Computed values

r2SCAN gives the (100) surface of GeS2 (space group Fd-3m) a surface energy of 0.12 J/m².

r2SCAN gives the (33-1) surface of Mg3Se2S (space group Cc) a surface energy of 0.58 J/m².

r2SCAN predicts that the lanthanum borate (1 0 1) surface (space group Pnma) has a surface energy of 0.82 J/m².

r2SCAN predicts that the Mn5Si3-type Zr5Si3 (11-22) surface has a surface energy of 1.91 J/m².

r2SCAN+rVV10 predicts that the InAsF6 (10-11) surface (space group R-3) has a surface energy of 0.07 J/m².

r2SCAN predicts that the SnCa3F2 (2 2 1) surface (space group Pnma) has a surface energy of 0.66 J/m².

PBEsol predicts that the GaInTe3 (1 1 0) surface (space group Cc) (remark: may be polar) has a surface energy of 0.39 J/m².

r2SCAN predicts that the Al5Co2 (21-30) surface (space group P6_3/mmc) (no spin) has a surface energy of 1.82 J/m².

r2SCAN gives the Al10Tc2Th (1 0 0) surface (space group Cmcm) a surface energy of 1.50 J/m².

r2SCAN+U predicts that the Ni5GeO10B2 (0 0 1) surface (space group Pnma) has a surface energy of 1.80 J/m².

r2SCAN+rVV10 gives the (114) surface of Sc3Pd4Ge4 (space group Immm) a surface energy of 1.63 J/m².

r2SCAN predicts that the BeTa2 (1 0 1) surface (space group I4/mcm) has a surface energy of 3.05 J/m².

r2SCAN+rVV10 gives the SbTe5 (0 0 1) surface (space group P2/m) a surface energy of 0.47 J/m².

r2SCAN predicts that the NiUAs2 (0 0 1) surface (space group P4/nmm) has a surface energy of 1.04 J/m².

r2SCAN predicts that the Ho3S2 (01-18) surface (space group R-3m) has a surface energy of 0.99 J/m².

r2SCAN+rVV10 gives the Au3CsTe3 (1 1 0) surface (space group Pm-3n) a surface energy of 0.35 J/m².